First-principles data

r²SCAN gives the bound S–vacancy pair, with the vacancy on the Ni site, in Ni₃Al (trinickel aluminide) (space group Pm-3m) (sulfur with 8 Ni and 4 Al in its coordination shell) (remark: run without spin, though r2SCAN would give the crystal moments; rough, from a coarse k-mesh) a trace of the relaxation volume tensor of 2.2 Å3.
HSE06 predicts that a defect pair of a Ti atom occupying a Si lattice site and a Si antisite on the N site (Ti_Si–Si_N) in β-silicon nitride (lowest formation energy configuration for each q) (remark: not checked against measurements) has a V_rel (q = 0) of 4.8 Å3.
DD-r2SCAN predicts that a defect pair of a Ge atom occupying an Al lattice site and a F atom occupying an O lattice site (Ge_Al–F_O) in corundum (alumina) (lowest formation energy configuration for each q) (remark: not checked against measurements) has a V_rel (q = 0) of 11.2 Å3, a slope of the defect formation energy versus biaxial strain in the (001) plane (tensile positive) for charge state 0 of -369 meV/%, a rate of change of the formation energy with uniaxial-stress tensile strain along [100], q = 0, lowest value over orientations of -158 meV/% and a highest slope of formation energy vs. tensile strain among defect orientations, uniaxial stress along [100], charge 0 of -114 meV/%.
HSE06 predicts that a defect pair of a Mg atom occupying a Ga lattice site and a Fe atom occupying a Ga lattice site (Mg_Ga–Fe_Ga) in GaN (gallium nitride) (lowest formation energy configuration for each q) (remark: not checked against measurements) has a V_rel (q = 0) of 2.9 Å3, a slope of the defect formation energy versus biaxial strain in the (001) plane (tensile positive) for charge state 0 of -92 meV/%, a rate of change of the formation energy with uniaxial-stress tensile strain along [100], q = 0, lowest value over orientations of -47 meV/% and a highest slope of formation energy vs. tensile strain among defect orientations, uniaxial stress along [100], charge 0 of -23 meV/%.
DD-r2SCAN predicts that an antimony–gallium divacancy (v_Sb–v_Ga) in GaSb (gallium antimonide) (lowest formation energy configuration for each q) (remark: not checked against measurements) has a V_rel (q = 0) of 0.1 Å3, a slope of the defect formation energy versus biaxial strain in the (001) plane (tensile positive) for charge state 0 of 0 meV/%, a rate of change of the formation energy with uniaxial-stress tensile strain along [110], q = 0, lowest value over orientations of -14 meV/% and a highest slope of formation energy vs. tensile strain among defect orientations, uniaxial stress along [110], charge 0 of 13 meV/%.
HSE06 predicts that an interstitial Li atom (Liᵢ) in zircon (ZrSiO₄) (at the global minimum of its migration energy profile) (remark: not checked against measurements) has a charge-state +1 relaxation volume, Fermi level pinned to the valence band edge of 4.0 Å3 and a relaxation volume for q = +1, EF at the CBM of 8.4 Å3.
DD-r2SCAN gives a defect pair of a S atom occupying an O lattice site and an As atom occupying a Si lattice site (S_O–As_Si) in alpha-quartz silica (space group P3₂21) (lowest formation energy configuration for each q) (remark: not checked against measurements) a charge-state +1 relaxation volume, Fermi level pinned to the valence band edge of 15.2 Å3, a relaxation volume for q = +1, EF at the CBM of 35.8 Å3, a sensitivity of the defect formation energy to biaxial tensile strain in the (001) plane, charge state +1, electron chemical potential at the VBM of -58 meV/%, a strain derivative of the defect formation energy for uniaxial stress along [100] (tensile strain positive), charge state +1, EF at the VBM, minimum over defect orientations of -52 meV/% and a max. dE_f/dε over orientations (uniaxial stress ∥ [100], tensile ε > 0, q = +1, EF = E_VBM) of 0 meV/%.
HSE06 gives a defect pair of a P vacancy defect and a Te atom occupying a P lattice site (v_P–Te_P) in GaP (gallium phosphide) (lowest formation energy configuration for each q) (remark: not checked against measurements) a V_rel (q = 0) of -4.8 Å3, a minimum dE_f/dε over defect orientations for biaxial tensile strain in the (001) plane, charge state 0 of -60 meV/%, a (dE_f/dε_∥)_max over orientations, (001) biaxial strain, tension positive, q = 0 of 209 meV/%, a rate of change of the formation energy with uniaxial-stress tensile strain along [110], q = 0, lowest value over orientations of -48 meV/% and a highest slope of formation energy vs. tensile strain among defect orientations, uniaxial stress along [110], charge 0 of 116 meV/%.